DFT results

compound & space group & theory & incompressibility [GPa] \\
\hline
magnesium silver titanium selenide MgAg₂TiSe₄ & I-4, #82 & HSE & 48 \\
Pd₂AuAgSn₄ intermetallic & P-3m1, #164 & GGA-PBEsol & 100 \\
ordered InP₀.₄As₀.₄Sb₀.₂ & C2, #5 & MACE-MPA-0 (machine-learned potential) & 55 \\
PtAg₂Sn₄ intermetallic & C2/m, #12 & GGA-PBEsol & 86 \\
NbCuAl & Imma & r²SCAN & 170 \\
CsCuTlBi & R3m & MACE-MPA-0 (machine-learned potential) & 18 \\
ordered Cs₀.₇₅Na₀.₂₅NbO₃ & Im-3m, #229 & GGA-PBEsol & 183 \\
La₄CSeS & Imma, #74 & PET-MAD-S 1.6 (machine-learned potential) & 58 \\
In₄P₃Bi & I-42m, #121 & r²SCAN & 58 \\
L21 FeCo₂In & - & r²SCAN & 162 \\
TaRhGa intermetallic & Pnma, #62 & GGA-PBEsol & 183 \\
Sr₂TeCl₂ & P-3m1, #164 & r²SCAN+D3(BJ) & 38 \\